- Mn₃Fe₂Pt in P3m1: DFT (LDA) (remark: not the ground state) net magnetization 2.5 μB/atom
- Mg3CoO4 in Cmmm: WC net magnetization 0.4 μB/atom
- InFeGaF₆ in C2, AFM ↑↓↑↓: DFT-HSE06 net magnetization 0.0 μB/atom
- RuCoCuAl in P4mm, +4.5% [001]/[110] shear strain: MVS net magnetization 0.6 μB/atom
- CuSn₃O₄ in I4mm: r2SCAN+D3(BJ) (remark: not the ground state) net magnetization 0.1 μB/atom
- Fe2Pt3Pd7 in C2/m: SOGGA net magnetization 0.8 μB/atom
- RhCo₂Ir₂Al₅ in P4/mmm, lattice parameters set to RhCo₂Ni₂Al₅ values: DFT-HSE06 net magnetization 0.1 μB/atom
- SmAsO4 in I41/a, +1.6% biaxial strain in the (001) plane: DFT-PBEsol net magnetization 0.8 μB/atom
- Mn₈N in Fm3̄m: PBEsol+SOC (remark: doubtful) net magnetization 0.0 μB/atom
- ZrRuCoGa in P4̄2m: DFT-PBEsol net magnetization 0.0 μB/atom
- Ir₃Co₄Rh in P4mm, P = 6 GPa: DFT-r2SCAN net magnetization 1.1 μB/atom
- SmCoGe in P4/nmm: DFT-HSE06 net magnetization 2.1 μB/atom